crystal	symmetry	theory	result
Sc2ZnAl5	Pbam	DFT (r2SCAN)	3d orbital population per Sc atom (occupied states) 2.3; centroid of the occupied Sc 3d PDOS (E_F = 0) -1.97 eV; 3d orbital population per Zn atom (occupied states) 9.9; centroid of the occupied Zn 3d PDOS (E_F = 0) -7.58 eV; 3p orbital population per Al atom (occupied states) 2.3; centroid of the occupied Al 3p PDOS (E_F = 0) -3.47 eV
ZrCuAs2	I4/mmm	DFT (r2SCAN)	volume-normalized absorption cross section of a small nanosphere in water (400–700 nm) 14 μm²/μm³; volume-normalized absorption cross section of a small nanosphere in water (700–1350 nm) 4.7 μm²/μm³
Sr2Ir3PdSi4	P-4m2	DFT (r2SCAN)	ε″ (interband, 0.5 eV) 78; ε″ (interband, 0.75 eV) 57; ε″ (interband, 1 eV) 44; ε″ (interband, 1.25 eV) 37; ε″ (interband, 1.5 eV) 24; ε″ (interband, 2 eV) 9.9
C15 HfCo2	Fd-3m	DFT (r2SCAN)	Curie temp. 592 K; MFA critical temperature T_c 891 K; Weiss constant θ 891 K; spin-wave bandwidth 632 meV
Ca3Y2UN6	C2/m	r²SCAN shifted to the HSE06 gap	refractive index n (λ → ∞) 2.50; high-frequency relative permittivity 6.27; index of refraction at 589 nm 2.68; double refraction at long wavelengths 0.106; birefringence (λ = 589 nm) 0.137; V-number 9.3
TaCuAu	P-6m2	DFT (r2SCAN)	Ta-5d N(E_F) per eV per Ta atom 0.61; Cu-3d N(E_F) per eV per Cu atom 0.064; Au-5d N(E_F) per eV per Au atom 0.061
YMgPt2Al2	P-3m1	DFT (r2SCAN)	ε″ (interband, 3 eV) 9.6; ε″ (interband, 5 eV) 7.2
RaPb2AtF5	P4/nmm	DFT (r2SCAN)	V/N 21 Å3/atom
Ba2AgSn6	P-3m1	DFT (r2SCAN)	5p orbital population per Sn atom (occupied states) 2.8; centroid of the occupied Sn 5p PDOS (E_F = 0) -2.80 eV
CaSbO2Cl	Cmcm	DFT (r2SCAN)	electron DOS mass m_de 1.4 m₀; effective density of states for electrons at T = 300 K 4.3e+19 cm⁻³; energy separation between the two lowest conduction bands 0.45 eV; hole effective mass m_p* 2.1 m₀; m*_DOS,h 8.4 m₀; effective density of states for holes at T = 300 K 6.1e+20 cm⁻³
ScZr2Zn9	R-3m	DFT (r2SCAN)	Sc-3d N(E_F) per eV per Sc atom 0.95; Zr-4d N(E_F) per eV per Zr atom 1.14; Zn-3d N(E_F) per eV per Zn atom 0.012
C10H8F3NO3S	P21	r²SCAN+rVV10	nearest-neighbour bond length d(C–H) 1.08 angstrom; nearest-neighbour bond length d(C–O) 1.21 angstrom; nearest-neighbour bond length d(C–F) 1.32 angstrom; shortest C–C distance 1.39 angstrom; nearest-neighbour bond length d(C–N) 1.39 angstrom; nearest-neighbour bond length d(O–S) 1.47 angstrom